DFT results

Crystal	Symmetry	Theory	Result
NaMnP	No. 129	r2SCAN+rVV10	m*_DOS,e 3.12 m0; lightest principal electron mass 1.38 m0; electron effective mass in the heaviest direction 1.92 m0; CB to CB+1 separation ΔE at the CBM k-point 0.00 eV; hole density-of-states effective mass 2.81 m0; smallest principal effective mass of holes 0.52 m0
LiI₃	No. 155	r2SCAN+D4	m*_DOS,e 2.06 m0; closest approach in energy of the next band to the lowest conduction band in the vicinity of the CBM 0.03 eV; lightest principal electron mass 0.17 m0; electron effective mass in the heaviest direction 0.56 m0; CB to CB+1 separation ΔE at the CBM k-point 0.08 eV; hole density-of-states effective mass 3.67 m0